Simulation summary

Compound; Space group; Method; Result
LaCoGe2; Cmcm; r²SCAN; "electrons per atom (filled shells, La 5d) 2.2; band centre from the Fermi level (filled shells, La 5d) -2.66 eV; electrons per atom (filled shells, La 4f) 0.2; band centre from the Fermi level (filled shells, La 4f) -1.64 eV; electrons per atom (filled shells, Co 3d) 7.9; band centre from the Fermi level (filled shells, Co 3d) -1.67 eV"
Sr₃Zn₂In₉; Immm, orthorhombic; r²SCAN; "electrons per atom (filled shells, Zn 3d) 10; band centre from the Fermi level (filled shells, Zn 3d) -7.60 eV; electrons per atom (filled shells, In 5s) 1.2; band centre from the Fermi level (filled shells, In 5s) -5.71 eV; electrons per atom (filled shells, In 5p) 2.4; band centre from the Fermi level (filled shells, In 5p) -2.85 eV"
CrNiAs; P6̄2m, hexagonal; r²SCAN; "electrons per atom (filled shells, Cr 3d) 5.1; band centre from the Fermi level (filled shells, Cr 3d) -2.08 eV; electrons per atom (filled shells, Ni 3d) 8.9; band centre from the Fermi level (filled shells, Ni 3d) -2.11 eV; electrons per atom (filled shells, As 4s) 1.6; band centre from the Fermi level (filled shells, As 4s) -12.58 eV"
Cs₃O(NO₂); I4cm, tetragonal; r²SCAN; "electrons per atom (filled shells, Cs 5p) 5.9; band centre from the valence band top (filled shells, Cs 5p) -9.29 eV; electrons per atom (filled shells, N 2p) 2.5; band centre from the valence band top (filled shells, N 2p) -8.75 eV; electrons per atom (filled shells, O 2p) 4.6; band centre from the valence band top (filled shells, O 2p) -3.90 eV"
Ti₅Pd₆Sn; Immm, orthorhombic; r²SCAN; "electrons per atom (filled shells, Ti 3d) 2.8; band centre from the Fermi level (filled shells, Ti 3d) -1.91 eV; electrons per atom (filled shells, Pd 4d) 9.2; band centre from the Fermi level (filled shells, Pd 4d) -3.84 eV; electrons per atom (filled shells, Sn 5s) 1.4; band centre from the Fermi level (filled shells, Sn 5s) -8.15 eV"
EuBiW₂O₉; Pnma, orthorhombic; r²SCAN; "electrons per atom (filled shells, Eu 5d) 1.1; band centre from the valence band top (filled shells, Eu 5d) -3.51 eV; electrons per atom (filled shells, Eu 4f) 6.2; band centre from the valence band top (filled shells, Eu 4f) -1.18 eV; electrons per atom (filled shells, Bi 6s) 1.8; band centre from the valence band top (filled shells, Bi 6s) -7.89 eV"
Ti₂Mn₃Sb₂; R3m, rhombohedral; r²SCAN; "electrons per atom (filled shells, Ti 3d) 3.0; band centre from the Fermi level (filled shells, Ti 3d) -1.53 eV; electrons per atom (filled shells, Mn 3d) 5.8; band centre from the Fermi level (filled shells, Mn 3d) -2.57 eV; electrons per atom (filled shells, Sb 5s) 1.6; band centre from the Fermi level (filled shells, Sb 5s) -10.69 eV"
Y₂Mg₃In; Fmmm, orthorhombic; r²SCAN; "electrons per atom (filled shells, Y 4d) 2.4; band centre from the Fermi level (filled shells, Y 4d) -1.29 eV; electrons per atom (filled shells, In 5s) 1.4; band centre from the Fermi level (filled shells, In 5s) -5.68 eV; electrons per atom (filled shells, In 5p) 3.2; band centre from the Fermi level (filled shells, In 5p) -1.84 eV"